Simulation summary

Compound, Space group, Theory, Remark, Result
"P63/mmc Ti3Al(0001) on P-3m1 Ho2O2Se(0001), fit 2", -, r2SCAN+rVV10, this method failed a lab check: work of separation, work of interfacial separation 2.07 J/m2
"Bi₂O₂Se (103) (I4/mmm) with a CuTe (001) (Pmmn) overlayer, coincidence cell 2", -, r2SCAN+rVV10, -, shortest nearest-neighbour distance across the interface 3.28 Å; interface dipole Δ -0.190 eV
Mg (0001) (P6₃/mmc) with a NiMnSb (111) (F4̄3m) overlayer, -, r2SCAN+rVV10, -, work of interfacial separation 1.96 J/m2; shortest nearest-neighbour distance across the interface 2.69 Å; contact potential across the interface -0.0782 eV
Ag₂SO₄ (011) (Fddd) on ZnGa₂O₄ (110) (Fd3̄m), -, r2SCAN+rVV10 with HSE06 band edges, -, valence band lineup (Ag₂SO₄ measured from ZnGa₂O₄) 1.19 eV; conduction band lineup (Ag₂SO₄ measured from ZnGa₂O₄) -0.0669 eV
GaPO₄ (0001) (P3₁21) with a Si (111) (Fd3̄m) overlayer, -, r2SCAN+rVV10, -, work of interfacial separation 1.94 J/m2; shortest nearest-neighbour distance across the interface 1.70 Å; interface dipole Δ 0.950 eV
WAl, P4/nmm, r²SCAN, -, D_calc 11.41 g/cm^3; E_compound − E_competing phases 27 meV per atom; energy of cohesion 5.90 eV atom⁻¹; DOS(E_F) 0.40 per eV per atom
"Pnnm CaBr2(100) on P212121 BaSiO3(001), fit 2", -, r2SCAN+rVV10 with HSE06 band edges, -, valence band lineup (CaBr₂ measured from BaSiO₃) -0.714 eV; conduction band lineup (CaBr₂ measured from BaSiO₃) -1.29 eV
monolayer WSSe (S side down) on NbC(100), -, r2SCAN+rVV10 with HSE06 band edges, "this method failed a lab check: a barrier's change between two contacts, against spectra", Schottky barrier Φ_n 0.192 eV; Schottky barrier Φ_p 1.74 eV